* ZrNbO4F (P222_1, No. 17), nitrogen substitutional on oxygen (next to 1 Nb), 1-in-16 replacement: optPBE-vdW net spin magnetization integrated over the cell 0.999 μ_B, maximum site-projected spin moment 0.508 μ_B
* LiYB4H16 (P-42m, No. 111), neutral vacancy on the boron sublattice, 44-atom simulation cell: r2SCAN+D3(BJ) net spin magnetization integrated over the cell 1 μ_B, maximum site-projected spin moment 0.366 μ_B
* Cs2PbCrCl6 (I4/m, No. 87), bismuth substitutional on lead, 1-in-4 replacement: HISS net spin magnetization integrated over the cell 17 μ_B, maximum site-projected spin moment 3.744 μ_B
* Ag2In2S3Te (C2, No. 5), phosphorus substitutional on sulfur (site 2 of 2), 1-in-12 replacement: DFT-PBEsol (remark: doubtful: the moment doesn't fit the electron count, so bands are partly filled on this k-mesh) net spin magnetization integrated over the cell 0.875 μ_B, maximum site-projected spin moment 0.188 μ_B
* NaLaTi2O6 (R3, No. 146), neutral vacancy on the titanium sublattice (site 1 of 2), 40-atom simulation cell: DFT-PBEsol net spin magnetization integrated over the cell 4 μ_B, maximum site-projected spin moment 0.391 μ_B
* Y3MoO6 (R-3, No. 148), vanadium substitutional on molybdenum (site 2 of 2), 1-in-4 replacement: r2SCAN+D3(BJ)-ATM net spin magnetization integrated over the cell 11 μ_B, maximum site-projected spin moment 1.981 μ_B
* Sc6TeO12 (R-3), Ti substituting for Sc, 1 in 12: DFT-r2SCAN net spin magnetization integrated over the cell 1 μ_B, maximum site-projected spin moment 0.156 μ_B
* HMnNiO3 (Cmc21), neutral Mn vacancy, 24-atom cell: r2SCAN+rVV10 net spin magnetization integrated over the cell 3 μ_B, maximum site-projected spin moment 2.542 μ_B
* Rb2GeF6 (P63mc), neutral Rb interstitial, 36-atom cell: DFT (LDA) (remark: doubtful) net spin magnetization integrated over the cell 0.000 μ_B, maximum site-projected spin moment 0.000 μ_B
* Sn3Si3N8 (C2), Al substituting for Si (site 2 of 2), 1 in 6: r2SCAN+rVV10 net spin magnetization integrated over the cell 1 μ_B, maximum site-projected spin moment 0.126 μ_B
* SnGeSi10 (Pmm2, No. 25), indium substitutional on tin, 1-in-4 replacement: DFT-PBEsol (remark: doubtful) net spin magnetization integrated over the cell 0.219 μ_B, maximum site-projected spin moment 0.022 μ_B
* HfSiO4 (I4_1/amd, No. 141), rhenium substitutional on silicon, doped with 25% rhenium: MS0 net spin magnetization integrated over the cell 3 μ_B, maximum site-projected spin moment 2.241 μ_B
* BaNiO3 (P6_3mc, No. 186), tungsten substitutional on nickel, 1-in-6 replacement: DFT-r2SCAN net spin magnetization integrated over the cell 2 μ_B, maximum site-projected spin moment 1.492 μ_B
* Cu2HgSiSe4 (Pmn21), W substituting for Hg, 1 in 4: DFT-PBEsol (remark: doubtful: the moment doesn't fit the electron count, so bands are partly filled on this k-mesh) net spin magnetization integrated over the cell 1.887 μ_B, maximum site-projected spin moment 0.851 μ_B
* HNiOF (R3m), neutral O vacancy, 28-atom cell: DFT-PBEsol net spin magnetization integrated over the cell 12 μ_B, maximum site-projected spin moment 1.595 μ_B
* rutile VO2, titanium substitutional on vanadium, 1-in-8 replacement: DFT-HSE06 net spin magnetization integrated over the cell 7 μ_B, maximum site-projected spin moment 1.046 μ_B